Computed values

With PBEsol, we obtain for a (110)-oriented surface of L21 TbPd2Sn (4.7 Å film) (remark: doubtful) an electronic DOS in a window of about ±0.2 eV centered on the Fermi energy of 2.376 states/eV per atom.

With HISS, we obtain for the (10-10) surface of Zr3RhNi2Ga3 (P-62m) (6.0 Å film) a workfunction of 3.99 eV.

Calculations on O substituting for N (site 2 of 3) in GaAl5N5P (R3) (1 in 10) with GW (G0W0 from HSE06) yield a theoretical energy gap between occupied and unoccupied states of 1.742 eV.

With r2SCAN, we obtain for IrO3 (R-3c) a lattice constant a of 4.807 Å, a length of lattice vector c of 12.75 Å, a density of 9.377 g/cm^3, a mean nearest-neighbour (NN) spacing of 1.903 Å and a minimum atomic pair distance r_min of 1.903 Å.

Calculations on V_O^× (site 2 of 2) in tetragonal Nb5 O8 Sr1 (P4/m, tetragonal) (28-atom cell, from the pure elements) with PBEsol yield a defect formation energy of 5.71 eV.

With PBEsol, we obtain for tetragonal Al1 Mo1 Ta1 W1 (I4/mmm, tetragonal) a cell volume per atom of 16.0 Å³/atom.

Calculations on Sb_i^× in tetragonal Ga1 In3 Sb4 (P-4m2, tetragonal) (32-atom cell, from the pure elements) with LAK (remark: doubtful: it includes the strain energy of another functional's geometry) yield a defect formation energy of 3.57 eV.

With GFN1-xTB (tight binding), we obtain for P substituting for Se (site 2 of 2) in NbW3S6Se2 (P3m1) (1 in 8) an electronic DOS in a window of about ±0.4 eV centered on the Fermi energy of 0.382 states/eV per atom.

With r²SCAN+rVV10, we obtain for a neutral La vacancy in CaLaCo4 (F-43m) (24-atom cell) an electronic DOS in a window of about ±0.4 eV centered on the Fermi energy of 0.790 states/eV per atom, a spin polarisation of the electronic states near the Fermi level of -61.62 %, a net magnetic moment of the simulation cell (spin only) of 21.16 μB and a largest local magnetic moment (spin contribution) of 1.804 μB.

Calculations on orthorhombic Al4 Co2 Ru3 Ta1 (Amm2, orthorhombic) with PET-OMat-S (machine-learned potential) yield a lowest optical phonon frequency at Γ (imaginary shown as negative) of 89.23 cm^-1.

With HISS, we obtain for hexagonal Ge3 La3 Sc2 (P63/mcm, hexagonal) an electronic DOS in a window of about ±0.4 eV centered on the Fermi energy of 0.754 states/eV per atom.

With PBEsol, we obtain for Cl_S in tetragonal Rb4 S1 Se1 (P4/mmm, tetragonal) (12.5% Cl) (remark: doubtful: the moment doesn't fit the electron count, so bands are partly filled on this k-mesh) a theoretical largest gap near EF of 1.679 eV and a theoretical energy gap between occupied and unoccupied states of 0.000 eV.

Calculations on Li substituting for Cu in Pt7Cu2 (P-31m) (1 in 6) with MACE-MPA-0 (machine-learned potential) yield an energy of substitution of -1.00 eV.

With HSE06, we obtain for triclinic Cd3 Mg1 S1 Se3 (P1, triclinic) a lattice constant a of 4.274 Å, a cell length b of 7.382 Å, a length of lattice vector c of 8.151 Å, a density of 4.774 g/cm^3, a mean nearest-neighbour (NN) spacing of 2.569 Å and a mean bond length at the S site for 4-fold coordination of 2.554 Å.

Calculations on a (110)-oriented surface of tetragonal Cu2 Nb3 (I4/mmm, tetragonal) (4.6 Å film) with PET-MAD-S 1.6 (machine-learned potential) yield a γ_surf of 2.00 J/m^2.

Calculations on C_i^× in orthorhombic Cu2 Zn3 (Fdd2, orthorhombic) (30-atom cell, Zn-rich) with LDA (remark: doubtful: it includes the strain energy of another functional's geometry) yield a defect formation energy of 3.27 eV.

Calculations on the (110) surface of Sr2Ir (Fm-3m) (10.1 Å film) with r2SCAN yield a γ_surf of 0.70 J/m^2.

Calculations on a (11-20)-oriented surface of rhombohedral Cs1 H1 Se1 (R3m, rhombohedral) (8.4 Å film) with HLE17 yield a CBM depth below vacuum of 1.77 eV.

With SG4, we obtain for orthorhombic P1 Sb3 Zn2 (Cmc21, orthorhombic) (remark: doubtful: it includes the strain energy of another functional's geometry) a formation energy of 0.16 eV/atom.

Calculations on a (110)-cut slab of Ga1 Hf1 Sc2 (about 9 Å thick (on the ordered crystal's own axes), with Al for the outermost Ga) with PBEsol yield a mean nearest-neighbour (NN) spacing of 2.900 Å, a z_max − z_min of the atomic positions of 6.915 Å and a distance from a substituted site to the nearest host atom in the film of 2.925 Å.

Calculations on tetragonal Bi1 In2 P1 (I-42d, tetragonal) with r²SCAN+SOC yield a cell volume per atom of 31.5 Å³/atom.

Calculations on InAl4AsSb4 (R3m) with HSE06 yield a cell volume per atom of 29.1 Å³/atom.

With r2SCAN, we obtain for a (10-10)-oriented surface of hexagonal Au1 Ba1 Mg1 (P-62m, hexagonal) (14.0 Å film) an electronic DOS in a window of about ±0.2 eV centered on the Fermi energy of 0.725 states/eV per atom.

With PET-OMAD-S (machine-learned potential), we obtain for Ca2La2Ag8Si7Ge (Imma) (far pair) an energy change ΔE on forming the pair from isolated defects of 0.002 eV.